First-principles data

With r2SCAN molecular dynamics, we obtain for one impact of a neutral 50 eV Ar atom on H/Si(100)-(2×1) (two H per dimer, one on each atom) (incident at 55° from the normal, on a line that passes 1.07 Å from H 1.4 Å above the top and 1.85 Å from Si at the top, slab at 0 K) (remark: not checked against measurements; one trajectory, not a mean) a rotational and vibrational kinetic energy of the SiH2 ejected from the front (as it comes clear) of 0.59 eV.